First-principles data

crystal  system  theory  remark  peak cross-section of the O K-edge absorption (1st of 3 peaks) [Mb]  peak cross-section of the O K-edge absorption (2nd of 3 peaks) [Mb]  peak cross-section of the O K-edge absorption (3rd of 3 peaks) [Mb]
amorphous InGaZnO4 of low density (5.24 g/cm³)  O atom (neighbours Ga at 2.02 Å (which has 5 O), Ga at 2.08 Å (4 O), In at 2.14 Å (4 O), In at 2.24 Å (5 O)), defect-free, quenched sample 3, 1 eV broadening, energy scale calibrated to ZnO's measured peak  r2SCAN with a full core hole  not checked against measurements; a learned potential made the glass  1.28  0.77  0.48